compound  space group  case  functional  remark  result
ordered Mg0.5Zn0.5SnO3  R3, no. 146  In at the Sn position (site 2 of 2), 1 out of 8  GGA-PBE  -  net spin moment of the cell 1 μB; largest spin moment on one atom 0.071 μB
Pd2Cd3HgAl2  Pm  -  r²SCAN  -  calculated band gap 0.00 eV
tetragonal WSi2  I4/mmm  neutral Si vacancy, 27-atom cell, W-rich  GGA-PBEsol  -  defect formation energy 2.20 eV
Na3AgIn2  Fd-3m  neutral In vacancy, 24-atom cell  GGA-PBEsol  -  mean outward shift of the defect site's first shell of neighbours -0.029 Å; largest shift of a host atom 0.130 Å
ordered Ta0.5Nb0.5Co3  P-6m2, no. 187  -  optB88-vdW+U  -  density of states within about 0.4 eV of the Fermi level 0.853 states/eV per atom
MoSSe  P-6m2, no. 187  neutral Se-site vacancy, supercell size: 24 atoms, reference: pure elements  r²SCAN+rVV10  doubtful: it includes the strain energy of another functional's geometry  defect formation energy 2.85 eV
rubidium chloride (RbCl)  Cmmm, no. 65  S at the Cl position, doped at 1 in 16, biaxially strained by -1.2% in the (110) plane  GGA-PBEsol  -  net spin moment of the cell 1 μB
Ta2NbP3  P-62m, no. 189  -  GGA-PBEsol  -  volume 15.5 Å³/atom